Computed values

At the r²SCAN+U, with HSE06's ε∞ level, Na2FeAlO4 in P41 shows a maximum longitudinal piezoelectric voltage coefficient of 2.2 mV m/N, a maximum thickness-extensional electromechanical coupling k_t² of 0.0 %, a largest squared coupling factor of the thickness-shear mode of 0.0 % and a maximum energy harvesting figure of merit e31,f²/ε of 0.0 GPa.